Calculations on hydrolysis of the Ge–O bond of Ge(OH)2F-OSiH3 (a cluster model of SiGe oxide) in aqueous solution (3 further explicit waters, in pure water, associative path) with PBE0-D3(BJ)/SMD//B3LYP-D4 (remark: this method missed its lab check) yield a Gibbs energy of the reactant complex relative to the separated reactants (25 °C) of 6.3 kJ/mol, a Gibbs energy of the first transition state relative to the separated reactants (Ge-O forms, 25 °C) of 19.0 kJ/mol, a Gibbs energy of the first intermediate relative to the separated reactants (adduct, 25 °C) of -0.2 kJ/mol, a Gibbs energy of the second intermediate relative to the separated reactants (adduct, 25 °C) of 13.7 kJ/mol, a Gibbs energy of the third intermediate relative to the separated reactants (adduct, 25 °C) of 17.1 kJ/mol and a Gibbs energy of the fourth transition state relative to the separated reactants (Ge-O breaks, 25 °C) of 25.1 kJ/mol.
With r2SCAN-D4/SMD//B3LYP-D4, we obtain for In–As bond cleavage in InCl2(H2O)-AsH2 (a cluster model of InAs) by H3PO4 in aqueous solution (3 further explicit waters, etchant at 1 mol/L, a path on which the metal first binds the new group) (remark: this method missed its lab check; includes the metal's uptake of water; the metal may hold too few waters) a Gibbs energy of the reactant complex relative to the separated reactants (25 °C) of 8.3 kJ/mol, a Gibbs energy of the first transition state relative to the separated reactants (In-O forms, 25 °C) of 21.7 kJ/mol, a Gibbs energy of the first intermediate relative to the separated reactants (with the bond whole and a new group other than water on the metal, 25 °C) of -9.0 kJ/mol, a Gibbs energy of the second transition state relative to the separated reactants (H transfer, 25 °C) of 47.1 kJ/mol, a Gibbs energy of the second intermediate relative to the separated reactants (with the bond whole and a new group other than water on the metal, 25 °C) of 2.9 kJ/mol and a Gibbs energy of the third transition state relative to the separated reactants (In-As breaks, 25 °C) of 24.1 kJ/mol.
Calculations on water attack on cluster-modeled Ta2O5 (TaO(OH)2-OTaO(OH)2) with Ta-O bond rupture in aqueous solution (3 further explicit waters, in pure water, hydrolysis) with r2SCAN-D4/SMD//B3LYP-D4 (remark: this method missed its lab check; includes the metal's uptake of water; the metal may hold too few waters; forms with a further bridge, which can be much lower, were left out) yield a Gibbs energy of the reactant complex relative to the separated reactants (25 °C) of -71.3 kJ/mol, a Gibbs energy of the transition state relative to the separated reactants (Ta-O breaks, 25 °C) of -8.0 kJ/mol and a Gibbs energy of the product complex relative to the separated reactants (25 °C) of -53.1 kJ/mol.
With ωB97M-V/SMD//B3LYP-D4, we obtain for the aqueous cleavage of the Si-Si bond of SiH3-SiH3 (a cluster model of silicon) by water (helped by ethylenediamine) (3 further explicit waters, etchant at 1 mol/L, associative path) (remark: this method missed its lab check) a Gibbs energy of the reactant complex relative to the separated reactants (25 °C) of 30.7 kJ/mol, a Gibbs energy of the first transition state relative to the separated reactants (Si-O forms and H transfer, 25 °C) of 70.3 kJ/mol, a Gibbs energy of the first intermediate relative to the separated reactants (adduct, 25 °C) of 66.6 kJ/mol, a Gibbs energy of the second transition state relative to the separated reactants (Si-Si breaks, 25 °C) of 66.9 kJ/mol, a Gibbs energy of the second intermediate relative to the separated reactants (with the bond broken and a new group on the center, 25 °C) of 49.6 kJ/mol and a Gibbs energy of the third intermediate relative to the separated reactants (with the bond broken and a new group on the center, 25 °C) of 51.2 kJ/mol.
Calculations on the aqueous cleavage of the Si-O bond of Si(CH2SiH3)(OH)2-OSiH3 (a cluster model of a low-k film or a silane's monolayer) by HF (3 further explicit waters, etchant at 1 mol/L, associative path) with LC-ωPBE-D3(BJ)/SMD//B3LYP-D4 (remark: this method missed its lab check) yield a Gibbs energy of the reactant complex relative to the separated reactants (25 °C) of 20.7 kJ/mol, a Gibbs energy of the first transition state relative to the separated reactants (Si-F forms and 2 H transfers, 25 °C) of 63.3 kJ/mol, a Gibbs energy of the first intermediate relative to the separated reactants (adduct, 25 °C) of 65.1 kJ/mol, a Gibbs energy of the second intermediate relative to the separated reactants (adduct, 25 °C) of 47.5 kJ/mol and a Gibbs energy of the product complex relative to the separated reactants (25 °C) of 17.8 kJ/mol.
With ωB97M-V/C-PCM//B3LYP-D4, we obtain for the aqueous-phase reaction SiH2(OH)-Si(SiH3)(GeH3)2 + H2O (Si–Si cleavage, SiGe cluster model) (3 further explicit waters, in pure water, direct path with no adduct) (remark: this method missed its lab check) a Gibbs energy of the reactant complex relative to the separated reactants (25 °C) of 26.1 kJ/mol, a Gibbs energy of the first transition state relative to the separated reactants (Si-O forms, Si-Si breaks and 2 H transfers, 25 °C) of 89.1 kJ/mol, a Gibbs energy of the intermediate relative to the separated reactants (with the bond broken and a new group on the center, 25 °C) of 60.8 kJ/mol, a Gibbs energy of the second transition state relative to the separated reactants (H transfer, 25 °C) of 59.0 kJ/mol and a Gibbs energy of the product complex relative to the separated reactants (25 °C) of -65.7 kJ/mol.
Calculations on Si-O bond cleavage in Si(CH3)3-OSi(CH3)3 by OH⁻ in aqueous solution (3 further explicit waters, etchant at 1 mol/L, associative path) with r2SCAN-D4/SMD//B3LYP-D4 (remark: this method missed its lab check) yield a Gibbs energy of the reactant complex relative to the separated reactants (25 °C) of 29.8 kJ/mol, a Gibbs energy of the first transition state relative to the separated reactants (Si-O forms, 25 °C) of 84.3 kJ/mol, a Gibbs energy of the intermediate relative to the separated reactants (adduct, 25 °C) of 81.3 kJ/mol, a Gibbs energy of the second transition state relative to the separated reactants (Si-O breaks, 25 °C) of 88.6 kJ/mol and a Gibbs energy of the product complex relative to the separated reactants (25 °C) of 14.4 kJ/mol.
With ωB97M-V/C-PCM//B3LYP-D4, we obtain for the aqueous-phase reaction SiH(GeH3)(SiH3)-SiH3 + H2O (Si–Si cleavage, SiGe cluster model) (3 further explicit waters, in pure water, direct path with no adduct) (remark: this method missed its lab check) a Gibbs energy of the reactant complex relative to the separated reactants (25 °C) of 34.6 kJ/mol, a Gibbs energy of the transition state relative to the separated reactants (Si-O forms, Si-Si breaks and 4 H transfers, 25 °C) of 153.6 kJ/mol and a Gibbs energy of the product complex relative to the separated reactants (25 °C) of -31.0 kJ/mol.
With r2SCAN-D4/SMD//B3LYP-D4, we obtain for the aqueous cleavage of the Si-N bond of Si(OPO(OH)2)(OH)2-NHSiH3 (a cluster model of nitride in phosphoric acid) by OH⁻ (3 further explicit waters, etchant at 1 mol/L, associative path) (remark: this method missed its lab check) a Gibbs energy of the reactant complex relative to the separated reactants (25 °C) of -97.8 kJ/mol, a Gibbs energy of the first transition state relative to the separated reactants (Si-O forms and H transfer, 25 °C) of -39.2 kJ/mol, a Gibbs energy of the intermediate relative to the separated reactants (adduct, 25 °C) of -96.4 kJ/mol, a Gibbs energy of the second transition state relative to the separated reactants (Si-N breaks, 25 °C) of -80.3 kJ/mol and a Gibbs energy of the product complex relative to the separated reactants (25 °C) of -126.2 kJ/mol.
With r2SCAN-D4/SMD//B3LYP-D4, we obtain for H3O⁺ attack on SiH(SiH3)2-SiH3 (a molecular model of silicon) in water with hydrolysis of the Si–Si bond (3 further explicit waters, etchant at 1 mol/L, direct path with no adduct) (remark: this method missed its lab check; probably too high, as the hydronium must stay beside the bond) a Gibbs energy of the reactant complex relative to the separated reactants (25 °C) of 33.7 kJ/mol, a Gibbs energy of the transition state relative to the separated reactants (Si-O forms, Si-Si breaks and 2 H transfers, 25 °C) of 183.6 kJ/mol and a Gibbs energy of the product complex relative to the separated reactants (25 °C) of 2.1 kJ/mol.
Calculations on the oxidation in water of the germanium–hydrogen bond of GeH(GeH3)2-H, a cluster representing germanium, by H2O2 (3 further explicit waters, etchant at 1 mol/L, one-step oxidation) with ωB97M-V/C-PCM//B3LYP-D4 (remark: this method missed its lab check) yield a Gibbs energy of the reactant complex relative to the separated reactants (25 °C) of 42.7 kJ/mol and a Gibbs energy of the product complex relative to the separated reactants (25 °C) of -321.5 kJ/mol.
Calculations on the aqueous cleavage of the Si-B bond of SiH2(OH)-BH3⁻ (a cluster model of boron-doped silicon) by HF2⁻ (3 further explicit waters, etchant at 1 mol/L, direct path with no adduct) with DLPNO-CCSD(T)/CBS//B3LYP-D4 plus ωB97M-V/SMD solvation (remark: this method missed its lab check; continuum solvation is poor at so high a charge) yield a Gibbs energy of the reactant complex relative to the separated reactants (25 °C) of 26.1 kJ/mol, a Gibbs energy of the first transition state relative to the separated reactants (H transfer, 25 °C) of 122.1 kJ/mol, a Gibbs energy of the intermediate relative to the separated reactants (with the bond whole, 25 °C) of 55.4 kJ/mol, a Gibbs energy of the second transition state relative to the separated reactants (Si-F forms and Si-B breaks, 25 °C) of 61.6 kJ/mol and a Gibbs energy of the product complex relative to the separated reactants (25 °C) of -94.9 kJ/mol.
With r2SCAN-D4/SMD//B3LYP-D4, we obtain for the aqueous cleavage of the Si-Si bond of Si(OH)-Si across the dimer of a nine-atom cage cut from Si(100) and capped with H (a cluster model of silicon) by HF (3 further explicit waters, etchant at 1 mol/L, associative path) (remark: this method missed its lab check) a Gibbs energy of the reactant complex relative to the separated reactants (25 °C) of 16.0 kJ/mol, a Gibbs energy of the first intermediate relative to the separated reactants (adduct, 25 °C) of 48.7 kJ/mol, a Gibbs energy of the second transition state relative to the separated reactants (Si-Si breaks, 25 °C) of 59.0 kJ/mol, a Gibbs energy of the second intermediate relative to the separated reactants (with the bond broken and a new group on the center, 25 °C) of 43.8 kJ/mol, a Gibbs energy of the third transition state relative to the separated reactants (2 H transfers, 25 °C) of 35.0 kJ/mol and a Gibbs energy of the product complex relative to the separated reactants (25 °C) of -80.9 kJ/mol.
With r2SCAN-D4/SMD//B3LYP-D4, we obtain for Ga–P bond cleavage in GaCl2(H2O)-PH2 (a cluster model of GaP) by H3PO4 in aqueous solution (3 further explicit waters, etchant at 1 mol/L, a path on which the metal first binds the new group) (remark: this method missed its lab check; includes the metal's uptake of water; the metal may hold too few waters) a Gibbs energy of the reactant complex relative to the separated reactants (25 °C) of -0.3 kJ/mol, a Gibbs energy of the first transition state relative to the separated reactants (Ga-O forms, 25 °C) of 34.3 kJ/mol, a Gibbs energy of the first intermediate relative to the separated reactants (with the bond whole and a new group other than water on the metal, 25 °C) of -24.6 kJ/mol, a Gibbs energy of the second transition state relative to the separated reactants (2 H transfers, 25 °C) of 11.2 kJ/mol, a Gibbs energy of the second intermediate relative to the separated reactants (with the bond whole and a new group other than water on the metal, 25 °C) of -15.4 kJ/mol and a Gibbs energy of the third transition state relative to the separated reactants (Ga-P breaks, 25 °C) of 0.5 kJ/mol.
With DLPNO-CCSD(T)/CBS//B3LYP-D4 plus ωB97M-V/SMD solvation, we obtain for the breaking of the B–O bond in the [B(OH)F2-OSiH3]⁻ cluster model of borosilicate glass by aqueous HF2⁻ (3 further explicit waters, etchant at 1 mol/L, dissociative path) (remark: this method missed its lab check; continuum solvation is poor at so high a charge) a Gibbs energy of the reactant complex relative to the separated reactants (25 °C) of 24.6 kJ/mol, a Gibbs energy of the intermediate relative to the separated reactants (with the bond broken and nothing in its place, 25 °C) of 87.7 kJ/mol and a Gibbs energy of the product complex relative to the separated reactants (25 °C) of 10.1 kJ/mol.
Calculations on OH⁻ attack on a SiH3-GeH3 cluster representing SiGe with Si–Ge bond rupture in aqueous medium (3 further explicit waters, etchant at 1 mol/L, associative path) with PBE0-D3(BJ)/SMD//B3LYP-D4 (remark: this method missed its lab check) yield a Gibbs energy of the reactant complex relative to the separated reactants (25 °C) of 31.7 kJ/mol, a Gibbs energy of the first transition state relative to the separated reactants (Si-O forms, 25 °C) of 55.5 kJ/mol, a Gibbs energy of the first intermediate relative to the separated reactants (adduct, 25 °C) of 23.6 kJ/mol, a Gibbs energy of the second intermediate relative to the separated reactants (with the bond broken and a new group on the center, 25 °C) of 15.1 kJ/mol, a Gibbs energy of the third transition state relative to the separated reactants (H transfer, 25 °C) of 17.1 kJ/mol and a Gibbs energy of the product complex relative to the separated reactants (25 °C) of -50.5 kJ/mol.
With ωB97M-V/SMD//B3LYP-D4, we obtain for the aqueous oxidation of the Si-Si bond of SiF-Si under the dimer of a nine-atom cage cut from Si(100) and capped with H (a cluster model of silicon) by H2O2 (3 further explicit waters, etchant at 1 mol/L, multistep oxidation) (remark: this method missed its lab check) a Gibbs energy of the reactant complex relative to the separated reactants (25 °C) of 27.0 kJ/mol, a Gibbs energy of the first transition state relative to the separated reactants (Si-O forms and H transfer, 25 °C) of 72.7 kJ/mol, a Gibbs energy of the intermediate relative to the separated reactants (adduct, 25 °C) of 67.1 kJ/mol, a Gibbs energy of the second transition state relative to the separated reactants (Si-O forms, Si-Si breaks, O-O breaks and 2 H transfers, 25 °C) of 84.5 kJ/mol and a Gibbs energy of the product complex relative to the separated reactants (25 °C) of -486.3 kJ/mol.
Calculations on Si-O bond cleavage in Si(OH)3-OH by HF2⁻ in aqueous solution (3 further explicit waters, etchant at 1 mol/L, associative path) with DLPNO-CCSD(T)/CBS//B3LYP-D4 plus ωB97M-V/SMD solvation (remark: this method missed its lab check) yield a Gibbs energy of the reactant complex relative to the separated reactants (25 °C) of 8.2 kJ/mol, a Gibbs energy of the first transition state relative to the separated reactants (Si-F forms and H transfer, 25 °C) of 57.1 kJ/mol, a Gibbs energy of the first intermediate relative to the separated reactants (adduct, 25 °C) of 26.1 kJ/mol, a Gibbs energy of the second transition state relative to the separated reactants (2 H transfers, 25 °C) of 43.3 kJ/mol, a Gibbs energy of the second intermediate relative to the separated reactants (adduct, 25 °C) of 27.9 kJ/mol and a Gibbs energy of the third transition state relative to the separated reactants (Si-O breaks, 25 °C) of 29.0 kJ/mol.
With PBE0-D3(BJ)/SMD//B3LYP-D4, we obtain for the reaction of HCl with Ge(OH)3–OSiH3 (model compound for oxidized SiGe) that cleaves the Ge–O linkage in aqueous solution (3 further explicit waters, etchant at 1 mol/L, its parts already together, associative path) (remark: this method missed its lab check) a Gibbs energy of the reactant complex relative to the separated reactants (25 °C) of 9.1 kJ/mol, a Gibbs energy of the first transition state relative to the separated reactants (Ge-Cl forms, 25 °C) of 28.5 kJ/mol, a Gibbs energy of the first intermediate relative to the separated reactants (adduct, 25 °C) of 20.2 kJ/mol, a Gibbs energy of the second transition state relative to the separated reactants (2 H transfers, 25 °C) of 29.3 kJ/mol, a Gibbs energy of the second intermediate relative to the separated reactants (adduct, 25 °C) of 31.9 kJ/mol and a Gibbs energy of the third transition state relative to the separated reactants (Ge-O breaks, 25 °C) of 35.5 kJ/mol.
Calculations on H3O⁺-mediated Ga–P bond hydrolysis in Ga(OH)2(H2O)–PH2 (GaP cluster model) in aqueous solution (3 further explicit waters, etchant at 1 mol/L, hydrolysis) with LC-ωPBE-D3(BJ)/SMD//B3LYP-D4 (remark: this method missed its lab check; includes the metal's uptake of water; the metal may hold too few waters) yield a Gibbs energy of the reactant complex relative to the separated reactants (25 °C) of -10.0 kJ/mol, a Gibbs energy of the first transition state relative to the separated reactants (H transfer, 25 °C) of 41.1 kJ/mol, a Gibbs energy of the intermediate relative to the separated reactants (with the bond whole and no new group other than water on the metal, 25 °C) of -5.1 kJ/mol and a Gibbs energy of the product complex relative to the separated reactants (25 °C) of -12.2 kJ/mol.
With ωB97M-V/C-PCM//B3LYP-D4, we obtain for the aqueous cleavage of the Ga-N bond of [Ga(OH)3-NH2]⁻ (a cluster model of GaN in an alkali) by acid hydrolysis with H3O⁺ (3 further explicit waters, etchant at 1 mol/L, hydrolysis) (remark: this method missed its lab check; includes the metal's uptake of water; the metal may hold too few waters) a Gibbs energy of the reactant complex relative to the separated reactants (25 °C) of -113.7 kJ/mol, a Gibbs energy of the transition state relative to the separated reactants (Ga-N breaks, 25 °C) of -79.4 kJ/mol and a Gibbs energy of the product complex relative to the separated reactants (25 °C) of -112.0 kJ/mol.
Calculations on the aqueous cleavage of the Si-O bond of Si(CH3)(OH)2-OSiH3 (a cluster model of a low-k organosilicate) by HF with H3PO4 (3 further explicit waters, etchant at 1 mol/L, its parts already together, associative path) with r2SCAN-D4/SMD//B3LYP-D4 (remark: this method missed its lab check) yield a Gibbs energy of the reactant complex relative to the separated reactants (25 °C) of 16.3 kJ/mol, a Gibbs energy of the first transition state relative to the separated reactants (Si-F forms and H transfer, 25 °C) of 56.2 kJ/mol, a Gibbs energy of the first intermediate relative to the separated reactants (adduct, 25 °C) of 44.0 kJ/mol, a Gibbs energy of the second intermediate relative to the separated reactants (adduct, 25 °C) of 56.9 kJ/mol and a Gibbs energy of the product complex relative to the separated reactants (25 °C) of 9.4 kJ/mol.
With PBE0-D3(BJ)/SMD//B3LYP-D4, we obtain for the aqueous cleavage of the B-O bond of BF2-OSi(OH)3 (a cluster model of borosilicate glass) by H3PO4 (3 further explicit waters, etchant at 1 mol/L, associative path) (remark: this method missed its lab check) a Gibbs energy of the reactant complex relative to the separated reactants (25 °C) of 6.7 kJ/mol, a Gibbs energy of the first intermediate relative to the separated reactants (adduct, 25 °C) of -36.8 kJ/mol, a Gibbs energy of the second intermediate relative to the separated reactants (adduct, 25 °C) of -17.4 kJ/mol and a Gibbs energy of the product complex relative to the separated reactants (25 °C) of -27.2 kJ/mol.
Calculations on Ga–N bond cleavage in Ga(OH)2(H2O)-NHGa(OH)2(H2O) (a cluster model of GaN) by H2SO4 in aqueous solution (3 further explicit waters, etchant at 1 mol/L, its parts already together, a path on which the metal first binds the new group) with r2SCAN-D4/SMD//B3LYP-D4 (remark: this method missed its lab check; includes the metal's uptake of water; the metal may hold too few waters; forms with a further bridge, which can be much lower, were left out) yield a Gibbs energy of the reactant complex relative to the separated reactants (25 °C) of -40.4 kJ/mol, a Gibbs energy of the intermediate relative to the separated reactants (with the bond whole and a new group other than water on the metal, 25 °C) of -68.7 kJ/mol, a Gibbs energy of the second transition state relative to the separated reactants (Ga-N breaks, 25 °C) of -1.0 kJ/mol and a Gibbs energy of the product complex relative to the separated reactants (25 °C) of -72.1 kJ/mol.